DFT results

compound	case	theory	remark	initial-state part of the F 1s shift (relative to F bonded to Xe in gaseous XeF2) [eV]
a-HfO₂ with F coverage of 6.7 nm⁻²	F atom (bonded to Xe, and to Hf of the surface) of intact adsorbed XeF2, 0.84 nm⁻² coverage	r²SCAN ΔSCF on r²SCAN+rVV10 geometries	not checked against measurements; one small patch, and a learned potential made the glass; the surface is metastable, as it has a lower form; at best metastable, as a reacted form is lower	1.73
bare, unpassivated (1̄11) surface of the monoclinic polymorph of ZrO₂	F atom (bonded to Xe, and to Zr of the surface) of intact adsorbed XeF2, 0.75 nm⁻² coverage	r²SCAN ΔSCF on r²SCAN+rVV10 geometries	not checked against measurements; at best metastable, as a reacted form is lower	0.93